DFT results

Crystal & Method & Remark & Electron injection barrier [eV] & Hole injection barrier [eV] \\
\hline
TiTc (100) contact on BaAgP (10-10) & r2SCAN+rVV10 with HSE06 band edges & this method failed a lab check: a barrier's change between two metals on one substrate & 0.771 & -0.0362 \\
Cu (111) contact on In2Ge2O7 (010) & r2SCAN+rVV10 with HSE06 band edges & this method failed a lab check: a barrier's change between two metals on one substrate & 0.715 & 3.16 \\
monolayer arsenene on Ru(10-11) & r2SCAN+rVV10 with HSE06 band edges & the sheet didn't stay whole; this method failed a lab check: a barrier's change between two contacts, against spectra & 0.973 & 1.13 \\
Pt (100)/1L-InSe & r2SCAN+rVV10 with HSE06 band edges & this method failed a lab check: a barrier's change between two contacts, against spectra & 0.631 & 1.78 \\